Calculated properties

Cu-decorated Σ19 (331)[1-10] symmetric tilt GB in face-centred cubic Al, solute in interstitial positions, 2.88 per nm² of boundary area by r2SCAN => nearest-neighbour Cu–Al spacing (minimum) 2.37 Å, additional expansion perpendicular to the boundary plane vs. the clean boundary 0.26 Å